Simulation summary

vdW-DF2 predicts that a (10-10) slab of hexagonal Mg2Ga (space group P-62m, #189) (18.7 Å thin film) (remark: doubtful: it includes the strain energy of another functional's geometry) has a γ_surf of 0.46 J/m².
HSE06 predicts that the (110) surface of IrGe2 (space group Fm-3m) (16.7 Å film) (remark: doubtful: it includes the strain energy of another functional's geometry) has a γ_surf of 1.14 J/m².
MACE-MPA-0 (machine-learned potential) predicts that a (0001) slab of rhombohedral Ti3Mo2 (space group R-3m, #166) (13.7 Å thin film) has a γ_surf of 2.11 J/m².
WC gives a (100) slab of tetragonal LaCoSb2 (space group P4/nmm, #129) (8.7 Å thin film) (remark: doubtful: it includes the strain energy of another functional's geometry) a γ_surf of 1.01 J/m².
HSE06 predicts that the (10-10) surface of ScNi2Sb (space group P63/mmc) (3.6 Å film) (remark: doubtful: it includes the strain energy of another functional's geometry) has a γ_surf of 1.90 J/m².
HSE06 gives a (010) slab of orthorhombic RuSb (space group Pnma, #62) (5.7 Å thin film) (remark: doubtful: it includes the strain energy of another functional's geometry) a γ_surf of 1.76 J/m².
PET-OMat-S (machine-learned potential) predicts that the (11-20) surface of AuInBi (space group P63mc) (9.0 Å film) (remark: doubtful) has a γ_surf of 0.25 J/m².
r2SCAN predicts that a (10-10) slab of hexagonal Mg6RhBi2 (space group P-62m, #189) (7.0 Å thin film) has a γ_surf of 0.48 J/m².
SevenNet-0 (machine-learned potential) predicts that a (10-10) slab of hexagonal Pd2AgZn6 (space group P-62m, #189) (19.2 Å thin film) has a γ_surf of 0.96 J/m².
r2SCAN predicts that a (010) slab of monoclinic Ba2GeO2Te2 (space group P21/m, #11) (12.8 Å thin film) (remark: doubtful: it includes the strain energy of another functional's geometry) has a γ_surf of 0.24 J/m².
HSE06 predicts that a (11-20) slab of trigonal CaLaPd2As2 (space group P-3m1, #164) (8.6 Å thin film) (remark: doubtful: it includes the strain energy of another functional's geometry) has a γ_surf of 1.18 J/m².
r2SCAN predicts that a (11-20) slab of hexagonal K6AsBi (space group P-6m2, #187) (11.9 Å thin film) has a γ_surf of 0.25 J/m².
HSE03 predicts that a (110) slab of tetragonal Y3ScAg2 (space group P4/mmm, #123) (7.5 Å thin film) (remark: doubtful: it includes the strain energy of another functional's geometry) has a γ_surf of 1.02 J/m².
optB88-vdW predicts that a (100) slab of tetragonal PdZrAs2 (space group P4/nmm, #129) (5.8 Å thin film) (remark: doubtful: it includes the strain energy of another functional's geometry) has a γ_surf of 1.34 J/m².
N12 predicts that a (100) slab of monoclinic Pb4SnSe5 (space group C2/m, #12) (12.4 Å thin film) (remark: doubtful: it includes the strain energy of another functional's geometry) has a γ_surf of 0.26 J/m².
r²SCAN+SOC gives the (100) surface of Nb5Bi (space group Cmmm) (4.6 Å film) (remark: doubtful: it includes the strain energy of another functional's geometry) a γ_surf of 1.71 J/m².
r2SCAN gives a (100) slab of orthorhombic Cu2AlTeSe2 (space group Cmc21, #36) (11.8 Å thin film) a γ_surf of 0.34 J/m².
SG4 gives a (11-20) slab of trigonal RbKAg2Te2 (space group P-3m1, #164) (9.5 Å thin film) (remark: doubtful: it includes the strain energy of another functional's geometry) a γ_surf of 0.32 J/m².
PBEsol predicts that the (100) surface of Pd8InAl2 (space group C2/m) (12.9 Å film) has a γ_surf of 1.87 J/m².
PBEsol gives the (11-20) surface of NdTlS2 (space group R-3m) (4.1 Å film) a γ_surf of 0.55 J/m².
r²SCAN+SOC gives a (11-20) slab of rhombohedral Ba2AgCu (space group R3m, #160) (4.6 Å thin film) (remark: doubtful: it includes the strain energy of another functional's geometry) a γ_surf of 0.52 J/m².
PBEsol predicts that a (110) slab of monoclinic K2SnBr4 (space group C2/m, #12) (8.1 Å thin film) has a γ_surf of 0.12 J/m².
r2SCAN predicts that a (11-20) slab of rhombohedral Co3Zn (space group R-3m, #166) (3.8 Å thin film) has a γ_surf of 2.20 J/m².
r2SCAN gives a (110) slab of tetragonal Y2NiZn (space group P4/mmm, #123) (9.7 Å thin film) a γ_surf of 1.15 J/m².
MACE-MPA-0 (machine-learned potential) gives a (11-20) slab of trigonal SrMg2As2 (space group P-3m1, #164) (8.8 Å thin film) a γ_surf of 0.74 J/m².
r²SCAN+D3(BJ)-ATM+SOC predicts that a (11-20) slab of V2CSn MAX phase (7.7 Å thin film) (remark: doubtful: it includes the strain energy of another functional's geometry) has a γ_surf of 2.31 J/m².
HSE06 predicts that the (0001) surface of Ir3Rh3Pt (space group R-3) (8.8 Å film) (remark: doubtful: it includes the strain energy of another functional's geometry) has a γ_surf of 2.31 J/m².
HSE06 predicts that a (001) slab of monoclinic MgAu8Al2 (space group C2/m, #12) (12.4 Å thin film) (remark: doubtful: it includes the strain energy of another functional's geometry) has a γ_surf of 1.04 J/m².
r²SCAN+rVV10 predicts that the (10-11) surface of Pd2Ni2Zn3 (space group R-3m) (7.0 Å film) has a γ_surf of 1.98 J/m².
LDA predicts that a (001) slab of K2NiF4-type Sr2RuO4 (19.0 Å thin film) has a γ_surf of 0.90 J/m².
PBEsol gives the (10-10) surface of Ca2Pd (space group P-62m) (6.8 Å film) a γ_surf of 0.57 J/m².
HSE06 gives a (10-10) slab of trigonal Rh2Co (space group P-3m1, #164) (9.1 Å thin film) (remark: doubtful: it includes the strain energy of another functional's geometry) a γ_surf of 2.11 J/m².